{"compound": "Al5W2", "space_group": "P4/mbm", "method": "PET-OMat-S (machine-learned potential)", "minimum optical phonon frequency ω_min at the Γ point (imaginary modes negative) [cm-1]": -68.23}
{"compound": "Al6Au3Co", "space_group": "P3m1", "method": "MACE-MPA-0 (machine-learned potential)", "minimum optical phonon frequency ω_min at the Γ point (imaginary modes negative) [cm-1]": 51.50}
{"compound": "IrV2Te6", "space_group": "C2/m", "method": "GGA-PBEsol", "minimum optical phonon frequency ω_min at the Γ point (imaginary modes negative) [cm-1]": 68.30}
{"compound": "Y3Cu4Zn2", "space_group": "C2/m", "method": "GGA-PBEsol", "minimum optical phonon frequency ω_min at the Γ point (imaginary modes negative) [cm-1]": 47.89}
{"compound": "Rh2ScSi", "space_group": "I4/mmm", "method": "GGA-PBEsol", "minimum optical phonon frequency ω_min at the Γ point (imaginary modes negative) [cm-1]": 124.6}
{"compound": "Al3In2P4Sb", "space_group": "R3m", "method": "PET-MAD-S 1.6 (machine-learned potential)", "minimum optical phonon frequency ω_min at the Γ point (imaginary modes negative) [cm-1]": 42.20}
{"compound": "CuAg9", "space_group": "P4/mmm", "method": "GGA-PBEsol", "minimum optical phonon frequency ω_min at the Γ point (imaginary modes negative) [cm-1]": 38.31}
{"compound": "Cu2Pd5Hf", "space_group": "I4/mmm", "method": "GGA-PBEsol", "minimum optical phonon frequency ω_min at the Γ point (imaginary modes negative) [cm-1]": 109.1}
{"compound": "Al7Au2Sr3", "space_group": "R-3m", "method": "GGA-PBEsol", "minimum optical phonon frequency ω_min at the Γ point (imaginary modes negative) [cm-1]": 64.17}
{"compound": "SnGaIrCa", "space_group": "Cmc2_1", "method": "GGA-PBEsol", "minimum optical phonon frequency ω_min at the Γ point (imaginary modes negative) [cm-1]": 80.36}
{"compound": "Cr2Zr3N5", "space_group": "C2/m", "method": "PET-OMat-S (machine-learned potential)", "minimum optical phonon frequency ω_min at the Γ point (imaginary modes negative) [cm-1]": 65.50}
{"compound": "CuY2Se", "space_group": "Cmcm", "method": "PET-OMAD-S (machine-learned potential)", "minimum optical phonon frequency ω_min at the Γ point (imaginary modes negative) [cm-1]": 48.43}